First-principles data

When BMe3 adsorbed on amorphous Al2O3 with 7.2 OH per nm² (adsorbed as the whole molecule, 0.90 per square nanometre) is calculated with r2SCAN+rVV10 (remark: one small patch, and a learned potential made the glass; the surface is metastable, as it has a lower form), the shortest bond from adsorbate B to surface O is 1.64 Å, the largest change in B-C bond length on adsorption is 0.063 Å and the largest change in C-H bond length on adsorption is 0.010 Å.

When BF3/(2×1)-O/Mo(110) with half a monolayer of threefold-site O (adsorbed as the whole molecule, 0.89 per square nanometre) is calculated with rev-vdW-DF2, the shortest bond from adsorbate B to surface O is 1.55 Å.

We ran vdW-DF2 on BF3 adsorbed on Ir(111), with a quarter layer of O in fcc hollows (2×2) (coverage 0.98 per nm², intact) (remark: a bond of the surface opens) and found that its shortest bond from adsorbate B to surface O is 1.51 Å.

When BF3 adsorbate on the (0001) surface of α-quartz SiO2 with a geminal silanol coverage of 9.7 per nm² (adsorbed as the whole molecule, 0.70 per square nanometre) is calculated with r2SCAN+rVV10, the shortest bond from adsorbate B to surface O is 1.62 Å, the shortest hydrogen bond (O-H···F, from the surface's H to the acceptor) is 1.72 Å and the largest change in B-F bond length on adsorption is 0.078 Å.

We ran r2SCAN+rVV10 on BMe3 adsorbed on amorphous HfO2 with 6.7 OH per nm² (adsorbed as the whole molecule, 0.84 per square nanometre) (remark: one small patch, and a learned potential made the glass) and found that its shortest bond from adsorbate B to surface O is 1.65 Å and its largest change in B-C bond length on adsorption is 0.051 Å.

When BCl3 on OH/H-terminated Ge(100)-(2×1), one of each per dimer, with the OH groups all on one side of the dimer row (adsorbed as the whole molecule, 0.78 per square nanometre) is calculated with r2SCAN+rVV10 (remark: at best metastable, as a reacted form is lower in r2SCAN+rVV10), the shortest bond from adsorbate B to surface O is 1.49 Å, the shortest hydrogen bond (O-H···Cl, from the surface's H to the acceptor) is 2.45 Å and the largest change in B-Cl bond length on adsorption is 0.144 Å.